Simulation summary

Calculations on the aqueous equilibrium [Zr(OH)4(H2O)2] + HSO3⁻ + H⁺ ⇌ [Zr(SO3)(OH)2(H2O)4] (ligand, in any protonation state: sulfite) with ωB97M-V/SMD//B3LYP-D4 with 12 explicit outer waters (remark: not checked against measurements, and ωB97M-V/SMD's mean absolute error on binding constants is 1.8 log units) yield a log Keq at 25 °C of 11.7 and a standard-state reaction Gibbs free energy (25 °C) of -66.8 kJ mol⁻¹.